Task: estimate the r2SCAN+rVV10 result for Sb8Sr4Zn3 [#121].
Answer: electric field gradient (EFG) Vzz at strontium nuclei 1.60 ×10²¹ V/m², η of the EFG at Sr 0.87, magnitude of e²qQ/h at the Sr site 11.8 MHz and frequency of the uppermost Sr NQR line 1.84 MHz

Task: estimate the r2SCAN+rVV10 result for Ac2IrTe [R-3m].
Answer: spectral extent of optical hyperbolicity 0.00 eV and average interband contribution to Im(ε) in the 800–2500 nm range 3.4

Task: estimate the r2SCAN+rVV10 result for C7H6CuN4 [#63].
Answer: total magnetic moment per atom 0.0 μB/atom

Task: estimate the r²SCAN result for Ag2HfAs2O6 [C2/m].
Answer: conduction-band density-of-states effective mass 0.56 m0, NC (300 K) 1e+19 cm^-3, energy separation to the next conduction band 1.68 eV, hole effective mass mh* 1.1 m0, valence band DOS mass 1.1 m0 and hole effective density of states (Nv) at room temperature 2.9e+19 cm^-3

Q: What does r²SCAN give for Ag4F5Na [#87]?
A: The average electron effective mass is 0.60 m0.

Task: estimate the r2SCAN+rVV10 result for BiSb4Y5 [#71].
Answer: 4d-projected local density of states at the Fermi level per eV per yttrium atom 0.13, 6s-projected local density of states at the Fermi level per eV per bismuth atom 0.00, 6p-projected local density of states at the Fermi level per eV per bismuth atom 0.098, 5s-projected local density of states at the Fermi level per eV per antimony atom 0.00 and 5p-projected local density of states at the Fermi level per eV per antimony atom 0.080

Task: estimate the r²SCAN result for SeSiTh [#139].
Answer: density of states at the Fermi level 0.13 per eV per atom

Task: estimate the r2SCAN+rVV10 result for AuBiSn2 [#63].
Answer: dNN(Au–Sn) 2.78 Å and dNN(Sn–Bi) 2.97 Å

Task: estimate the r²SCAN result for Mo3P2 [#62].
Answer: ωp 2.85 eV, Fermi velocity vF (rms) 2.83 ×10⁵ m/s, interconnect figure of merit ρλ 18.4 ×10⁻¹⁶ Ω m², smallest intraband plasma frequency 2.15 eV, largest principal plasma frequency 3.65 eV and figure of merit ρλ along the optimal transport axis 12.3 ×10⁻¹⁶ Ω m²

Q: What does r²SCAN give for AlNi5Zn4 [#123]?
A: The C11 is 243 GPa, the C12 is 112 GPa, the C13 is 161 GPa, the C33 is 185 GPa, the C44 is 125 GPa and the C66 is 89.6 GPa.

Q: What does r²SCAN give for Mg6Ga8Al [R-3]?
A: The formation energy from the elements is 0.0 eV per atom.

Task: estimate the r2SCAN+U+rVV10 result for CsGeVI6 [C2].
Answer: mean energy of the filled vanadium 3d states measured from the valence band edge -2.05 eV, iodine 5p occupation number per atom 5.3 and mean energy of the filled iodine 5p states measured from the valence band edge -2.07 eV

Task: estimate the r2SCAN with spin–orbit coupling result for C18H36B20Cu2 [#2].
Answer: r2SCAN+SOC band gap 3.26 eV

Task: estimate the r²SCAN result for ErFe4Ge2 [P42/mnm].
Answer: 5d-projected local density of states at the Fermi level per eV per erbium atom 0.36, 3d-projected local density of states at the Fermi level per eV per iron atom 0.55, 4s-projected local density of states at the Fermi level per eV per germanium atom 0.020 and 4p-projected local density of states at the Fermi level per eV per germanium atom 0.31

Q: What does r2SCAN+rVV10 give for Na4TbY3Te8 [R-3m]?
A: The formation energy from the elements is -1.6 eV per atom.

Q: What does r2SCAN+rVV10 give for SrSn2Bi2 [P21/m]?
A: The unscreened Drude plasma frequency ħω_p is 3.15 eV, the smallest principal value of unscreened ħω_p is 2.33 eV, the lowest plasmon energy is 12.90 eV, the negative of the ratio of the real to the imaginary part of the permittivity at 633 nm is 0.39, the solar absorptance at zero transmittance is 34 % and the visible light transmittance of a 10 nm film is 17 %.